DFT results

Q: What does PBEsol give for Cu$_2$PbAs$_2$ [I$\bar{4}$2d]?
A: The formation energy per atom is 0.26 eV per atom.

Q: What does HSE06 give for Pb$_5$SnS$_5$Se [Pm] (-1% uniaxial strain along [100])?
A: The average volume per atom is 26.8 Å^3/atom.